Calculated properties

Q: What does MACE-MPA-0 (machine-learned potential) give for Nb (Im-3m)?
A: The elastic constant C$_{11}$ is 233.3 GPa, the elastic constant C$_{12}$ is 120.2 GPa and the elastic constant C$_{44}$ is -16.71 GPa.
Measurements on it find a C11 of 246.5 GPa (bcc, single crystal, 300 K, adiabatic), a C12 of 134 GPa (single crystal, 298 K, adiabatic) and a C44 of 28.7 GPa (bcc, 298 K).

Task: estimate the PET-MAD-S 1.6 (machine-learned potential) result for As$_{2}$GaTl (P4/mmm).
Answer: elastic constant C$_{11}$ 67.52 GPa, elastic constant C$_{12}$ 35.30 GPa, elastic constant C$_{13}$ 28.21 GPa, elastic constant C$_{33}$ 69.95 GPa and elastic constant C$_{44}$ -22.20 GPa

Task: estimate the SevenNet-0 (machine-learned potential) result for Al$_{4}$BN$_{6}$Sc (P3m1).
Answer: elastic constant C$_{11}$ 209.8 GPa, elastic constant C$_{12}$ 230.9 GPa, elastic constant C$_{13}$ 132.6 GPa, elastic constant C$_{33}$ 378.6 GPa and elastic constant C$_{44}$ 53.13 GPa

Q: What does DFT (PBEsol) give for CaSeTeZn (P3m1)?
A: The elastic constant C$_{11}$ is 51.05 GPa, the elastic constant C$_{12}$ is 30.82 GPa, the elastic constant C$_{13}$ is 33.56 GPa, the elastic constant C$_{33}$ is 53.70 GPa and the elastic constant C$_{44}$ is -1.31 GPa.

Q: What does SevenNet-l3i5 (machine-learned potential) give for CNa$_{2}$SZn$_{2}$ (P4mm)?
A: The elastic constant C$_{11}$ is 45.85 GPa, the elastic constant C$_{12}$ is 76.18 GPa, the elastic constant C$_{13}$ is 10.21 GPa, the elastic constant C$_{33}$ is 52.36 GPa and the elastic constant C$_{44}$ is -12.39 GPa.

Task: estimate the DFT (PBEsol) result for Ba$_{2}$O$_{6}$PbZr (I4/m) (remark: doubtful: the cell is unstable against strain in DFT).
Answer: elastic constant C$_{11}$ 226.9 GPa, elastic constant C$_{12}$ 86.00 GPa, elastic constant C$_{13}$ 91.71 GPa, elastic constant C$_{33}$ 262.3 GPa, elastic constant C$_{44}$ -7.33 GPa and Voigt–Reuss–Hill shear modulus 29.38 GPa

Task: estimate the PET-OMAD-S (machine-learned potential) result for Ag$_{2}$Ba$_{2}$CTe (P$\bar{6}$m2).
Answer: elastic constant C$_{11}$ 39.21 GPa, elastic constant C$_{12}$ 115.0 GPa, elastic constant C$_{13}$ 22.37 GPa, elastic constant C$_{33}$ 48.44 GPa and elastic constant C$_{44}$ 20.47 GPa

Task: estimate the PBE+D4 result for Cu$_{2}$Se (Fm$\bar{3}$m) (at the lattice parameters of Cu$_{2}$S).
Answer: elastic constant C$_{11}$ 181.0 GPa, elastic constant C$_{12}$ 183.1 GPa and elastic constant C$_{44}$ 8.72 GPa

Task: estimate the rev-vdW-DF2 result for face-centered cubic Mo (remark: doubtful: the cell is unstable against strain in DFT).
Answer: elastic constant C$_{11}$ 122.6 GPa, elastic constant C$_{12}$ 315.8 GPa and elastic constant C$_{44}$ 2.82 GPa

Task: estimate the MACE-MPA-0 (machine-learned potential) result for InO$_{3}$Y (P3m1) (remark: doubtful: the cell is unstable against strain in DFT).
Answer: elastic constant C$_{11}$ 207.2 GPa, elastic constant C$_{12}$ 163.7 GPa, elastic constant C$_{13}$ 109.0 GPa, elastic constant C$_{33}$ 190.9 GPa and elastic constant C$_{44}$ 55.18 GPa

Task: estimate the DFT-LDA result for CsCl-type CoSi (Pm$\bar{3}$m) (remark: doubtful: the cell is unstable against strain in DFT).
Answer: elastic constant C$_{11}$ 226.7 GPa, elastic constant C$_{12}$ 256.4 GPa and elastic constant C$_{44}$ 80.99 GPa

Task: estimate the CHGNet 0.3.0 (machine-learned potential) result for AlInP$_{2}$ (P3m1).
Answer: elastic constant C$_{11}$ 88.15 GPa, elastic constant C$_{12}$ 63.84 GPa, elastic constant C$_{13}$ 52.72 GPa, elastic constant C$_{33}$ 70.82 GPa and elastic constant C$_{44}$ -27.34 GPa

Task: estimate the EAM (force field) result for AgAuPd$_{2}$ (Fm$\bar{3}$m).
Answer: elastic constant C$_{11}$ 143.3 GPa, elastic constant C$_{12}$ 155.8 GPa and elastic constant C$_{44}$ 70.94 GPa

Q: What does MACE-MPA-0 (machine-learned potential) give for AgCo$_{3}$CuIn (P3m1)?
A: The elastic constant C$_{11}$ is 237.1 GPa, the elastic constant C$_{12}$ is 102.5 GPa, the elastic constant C$_{13}$ is 67.30 GPa, the elastic constant C$_{33}$ is 251.4 GPa and the elastic constant C$_{44}$ is 20.53 GPa.

Q: What does MACE-MPA-0 (machine-learned potential) give for Ti (Im$\bar{3}$m) (remark: doubtful: the cell is unstable against strain in DFT)?
A: The elastic constant C$_{11}$ is 71.16 GPa, the elastic constant C$_{12}$ is 94.93 GPa and the elastic constant C$_{44}$ is 31.87 GPa.

Q: What does PET-OMat-S (machine-learned potential) give for In$_{8}$Zr (I4/mmm)?
A: The elastic constant C$_{11}$ is 22.01 GPa, the elastic constant C$_{12}$ is 64.82 GPa, the elastic constant C$_{13}$ is 33.12 GPa, the elastic constant C$_{33}$ is 44.90 GPa and the elastic constant C$_{44}$ is -24.73 GPa.

Task: estimate the MACE-MPA-0 (machine-learned potential) result for Ga$_{4}$InN$_{6}$Y (P3m1).
Answer: elastic constant C$_{11}$ 194.9 GPa, elastic constant C$_{12}$ 69.21 GPa, elastic constant C$_{13}$ 70.26 GPa, elastic constant C$_{33}$ 237.8 GPa and elastic constant C$_{44}$ -168.4 GPa

Q: What does SevenNet-0 (machine-learned potential) give for B2 RhZr?
A: The elastic constant C$_{11}$ is 156.6 GPa, the elastic constant C$_{12}$ is 168.5 GPa and the elastic constant C$_{44}$ is 31.91 GPa.

Q: What does DFT-LDA give for COPbSn (P3m1)?
A: The elastic constant C$_{11}$ is 162.6 GPa, the elastic constant C$_{12}$ is 51.14 GPa, the elastic constant C$_{13}$ is 32.89 GPa, the elastic constant C$_{33}$ is 71.53 GPa and the elastic constant C$_{44}$ is -51.90 GPa.

Q: What does PET-OMat-S (machine-learned potential) give for CdCuNaTe$_{2}$ (P$\bar{4}$m2)?
A: The elastic constant C$_{11}$ is 57.66 GPa, the elastic constant C$_{12}$ is 19.61 GPa, the elastic constant C$_{13}$ is 26.56 GPa, the elastic constant C$_{33}$ is 59.94 GPa and the elastic constant C$_{44}$ is -20.50 GPa.

Task: estimate the DFT-LDA result for AgSn$_{2}$ (Fm$\bar{3}$m).
Answer: elastic constant C$_{11}$ 97.80 GPa, elastic constant C$_{12}$ 63.48 GPa and elastic constant C$_{44}$ -1.28 GPa

Task: estimate the PET-OMAD-S (machine-learned potential) result for AuInPd (F$\bar{4}$3m).
Answer: elastic constant C$_{11}$ 100.5 GPa, elastic constant C$_{12}$ 117.3 GPa and elastic constant C$_{44}$ -14.23 GPa

Task: estimate the MACE-MPA-0 (machine-learned potential) result for CuInC2O6 (R-3).
Answer: elastic constant C$_{11}$ 161.5 GPa, elastic constant C$_{12}$ 92.78 GPa, elastic constant C$_{13}$ 57.90 GPa, elastic constant C$_{33}$ 97.71 GPa and elastic constant C$_{44}$ -3.42 GPa

Task: estimate the GFN1-xTB (tight binding) result for SiC (P3m1) (remark: doubtful: it relaxed to a cell whose proportions differ from the given one's by over 8%).
Answer: elastic constant C$_{11}$ 272.1 GPa, elastic constant C$_{12}$ 119.8 GPa, elastic constant C$_{13}$ 22.27 GPa, elastic constant C$_{33}$ 110.4 GPa and elastic constant C$_{44}$ -78.35 GPa